DFT results

[r²SCAN] ThWN₃(121) surface [Pnma, No. 62]: surface energy = 1.6 J/m2
[r²SCAN] antimony(III,V) oxide(112̄0) surface [R3m, No. 160]: surface energy = 0.6 J/m2
[r²SCAN] Sr₂Ru₂O₇(210) surface [Fd3̄m, No. 227]: surface energy = 1.1 J/m2
[r²SCAN] iron digermanide(112) surface [I4/mcm, No. 140]: surface energy = 1.2 J/m2
[r²SCAN] Cs₄CuAlTe₄(110) surface [I222, No. 23]: surface energy = 0.1 J/m2
[r²SCAN] FeRhAl₂(301) surface [I4/mmm, No. 139]: surface energy = 2.2 J/m2
[r²SCAN] Si2O3Se [Ima2], (001) surface: surface energy = 1.0 J/m2
[r²SCAN+rVV10] GdBrCl [Pm], (100) surface: surface energy = 0.1 J/m2
[r²SCAN+rVV10] Nb₃Te₄(101̄0) surface [P6₃/m, No. 176]: surface energy = 0.7 J/m2
[r²SCAN] V₁₂Cu₃Ga₄AlN₄(112̄3) surface [R3, No. 146]: surface energy = 2.7 J/m2
[r²SCAN] PrGaAl(112̄2) surface [P6̄m2, No. 187]: surface energy = 1.2 J/m2
[r²SCAN+rVV10] Cd2SbAs [Pca21], (010) surface: surface energy = 0.6 J/m2
[r²SCAN+rVV10] Cr₂Se₂S(132) surface [P1̄, No. 2]: surface energy = 0.9 J/m2
[r²SCAN] Fe₄CoSiB₂(102) surface [I4/mcm, No. 140]: surface energy = 2.2 J/m2
[r²SCAN+rVV10] Li₂Pd(OH)₆(101̄0) surface [P3̄, No. 147]: surface energy = 0.4 J/m2
[r²SCAN] full-Heusler MnCo₂As(111) surface: surface energy = 1.8 J/m2
[r²SCAN+rVV10] sulphur(404̄1) surface [R3̄, No. 148]: surface energy = 0.2 J/m2
[r²SCAN] SrNiPd₄(101̄1) surface [P6̄m2, No. 187]: surface energy = 1.4 J/m2
[r²SCAN+U] MnFeF₅(100) surface [Cmcm, No. 63]: surface energy = 0.6 J/m2
[r²SCAN] Cs₂Sn₂Se₃(111) surface [P2₁3, No. 198]: surface energy = 0.1 J/m2
[r²SCAN+rVV10] ScZr₂NbFe₈(111) surface [P4̄m2, No. 115]: surface energy = 2.8 J/m2
[r²SCAN] GaGe₁₄Sb(100) surface [F4̄3m, No. 216]: surface energy = 1.0 J/m2
[r²SCAN] Ba₃Sc₄O₉(101̄2) surface [P3̄1c, No. 163], another cut: surface energy = 1.2 J/m2
[GGA-PBEsol] Mo2Re2H3 [Pbam], (021) surface: surface energy = 2.8 J/m2